crystal, symmetry, theory, result, experiment
B1 SrS, -, "r²SCAN, fully quasi-harmonic", mean linear thermal expansion at 300 K in the full quasi-harmonic approximation by r2SCAN 13.9 10⁻⁶/K, "linear thermal expansion coefficient 14 10⁻⁶/K (rock salt, 298 K)"
Yb2BeSi2O7, P-421m, r²SCAN, "mean linear thermal expansion at 300 K in the full quasi-harmonic approximation by r2SCAN 8.2 10⁻⁶/K; share of the positive part of the expansion at 300 K that modes with a negative Grüneisen parameter cancel, by r2SCAN 0.0 %", -